DFT results

Q: What does DFT (PBEsol) give for LaNiO3 (Imma)?
A: The density of states within about 0.2 eV of the Fermi level is 0.367 states/eV per atom.

Task: estimate the DFT (PBEsol) result for MgYIn2O (P4/mmm).
Answer: volume 21.5 Å³/atom

Task: estimate the DFT (PBEsol) result for PtRh (P-6m2).
Answer: resistivity times mean free path, ρλ (in the basal plane) 4.244 10⁻¹⁶ Ω m² and resistivity times mean free path, ρλ (along c) 3.449 10⁻¹⁶ Ω m²

Task: estimate the hybrid DFT (HSE06) result for Ga5PAsSb3 (R3m) (keeping the In5PAsSb3 lattice).
Answer: theoretical band gap 0.00 eV

Q: What does HSE06+D3 give for InGaSeTe (P3m1) ((0001)-plane biaxial strain: -1.5%, cell clamped out of plane)?
A: The theoretical smallest direct gap is 1.037 eV, the energy relative to the unstrained cell is 4.105 meV/atom and the mean in-plane stress, positive in tension is -1.422 GPa.

Task: estimate the DFT (PBEsol) result for PdIn2 (P4/mmm).
Answer: bulk modulus 81 GPa

Q: What does DFT (PBEsol) give for HgYAuGa (F-43m)?
A: The lowest optical phonon at the zone centre (negative if imaginary) is 86.84 cm⁻¹.

Task: estimate the r2SCANh result for AgInTe2O8 (C2/m) (+1.5% equibiaxial strain in (001)).
Answer: theoretical band gap 1.20 eV

Q: What does DFT (PBEsol) give for YInSbAsO8 (I-4m2) (remark: without LO-TO splitting)?
A: The highest zone-center phonon frequency is 860 cm-1.

Task: estimate the hybrid DFT (HSE06) result for MoCuZn (P4mm) (keeping the MoIrZn lattice).
Answer: density of states within about 0.2 eV of the Fermi level 0.333 states/eV per atom

Task: estimate the DFT (PBEsol) result for LaPtZnAl2 (I4mm) (keeping the SrPtZnAl2 lattice).
Answer: resistivity times mean free path, ρλ (along c) 20.47 10⁻¹⁶ Ω m²

Q: What does PET-OMat-S (machine-learned potential) give for Cs2LiScCl6 (P-3m1)?
A: The elastic constant C44 is 1.82 GPa, the Poisson's ratio (Hill average) is 0.313, the longitudinal speed of sound in a polycrystal is 2.546 km/s, the transverse speed of sound in a polycrystal is 1.328 km/s and the elastic Debye temperature is 142.0 K.